transition-state theory on optB88-vdW//r2SCAN+rVV10 run on clean (0001) surface of ruthenium, reaction Ru(cymene)(chd) → C16H21Ru* + H* (by C-H scission; Ru(cymene)(chd) = (1,3-cyclohexadiene)(p-cymene)ruthenium) at a full inhibitor layer of acetic acid (bound by AcOH → C2H3O2* + ½ H2; 7.6 per nm²), less one molecule per cell,, 1.57 nm² surface unit cell, gas-phase pressure of 10 Pa (remark: not checked against measurements; with estimated vibrations) finished: Arrhenius E_a of the reaction from the adsorbed state at 250 °C = 1.56 eV, log10 of the surface reaction rate constant relative to the adsorbed state, k in s⁻¹, T = 250 °C = -2.8, lg(k_rev/s⁻¹), T = 250 °C = 10.7, log10 of the reactive sticking probability at 250 °C = -15.8
ωB97M-V//ωB97X-D3(BJ) run on gas-phase dissociation Ni(OH)(acac)⁺ → Ni(acac) + OH⁺, acac: acetylacetonato (remark: not checked against measurements; a ground state's spin is unsure; spin-contaminated) finished: ΔE_diss(0 K) = 8.03 eV